Simulation summary

Task: estimate the r2SCAN meta-GGA result for a Ga vacancy near the interface between Al<sub>2</sub>O<sub>3</sub> and As-terminated In<sub>0.5</sub>Ga<sub>0.5</sub>As(001) (8.4 Å into the In0.5Ga0.5As from interface 2, the lower As-terminated (001) face of In0.5Ga0.5As against Al2O3, at a site bonded to 4 As) (remark: one site in one model; one charge is only metastable; the same calculation in HSE06 missed its lab check).
Answer: -2/-3 CTL relative to the In<sub>0.5</sub>Ga<sub>0.5</sub>As VBM 0.40 eV